DFT results

SF6 adsorbed on hydroxylated monoclinic HfO2(-111) with 2.3 × 10¹⁴ terminal and 2.3 × 10¹⁴ bridging OH per cm², non-dissociative adsorption, θ = 0.76 nm⁻² / ωB97M-V//r²SCAN+rVV10 (remark: not checked against measurements) / adsorption energy (negative if bound) -0.44 eV
OH-terminated anatase TiO2(001) (4.7 terminal OH nm⁻²), Cl atom (in ClMoO2; bonded to Mo) of the adsorbed product of the step O-H* + MoO2Cl2 → O-MoO2Cl* + HCl, adsorbate coverage of 0.78 per nm² / HSE06 ΔSCF on r²SCAN+rVV10 geometries (remark: not checked against measurements; the real surface's full reconstruction is left out; the product may have lower forms) / core-level Cl 2p3/2 binding-energy shift (relative to Cl bonded to Mo in gaseous MoO2Cl2) -1.77 eV
amorphous InGaZnO4 (cooled at 3 K/ps), O atom (bonded to 1 In, 1 Ga and 2 Zn; 3.84 Å from the defect) at an O vacancy holding two H (charge 0; as two H on metals; the missing O was bonded to 3 Ga; nearest metals Ga at 1.6 Å, Ga at 2.1 Å, Ga at 2.8 Å, Ga at 2.9 Å and Zn at 3.3 Å) / r2SCAN (remark: not checked against measurements; a learned potential made the glass; includes a lasting rearrangement of the glass; with the core hole its sign may differ) / initial-state O 1s binding-energy shift (relative to its element's mean in the defect-free film) 0.36 eV / initial-state O 1s binding-energy shift (relative to the same atom without the defect) 0.10 eV
gaseous Co(CO)(NO)(N2)⁻, doublet, anion of: carbonyl(dinitrogen)(nitrosyl)cobalt / ωB97X-D3(BJ) / Hirshfeld charge on the Co atom -0.12 e / Hirshfeld charge on the carbonyl ligand -0.29 e / Hirshfeld charge on the nitrosyl ligand -0.40 e / Hirshfeld charge on the dinitrogen ligand -0.19 e / Hirshfeld spin population on the Co atom -0.90 / Hirshfeld spin population on the carbonyl ligand 0.30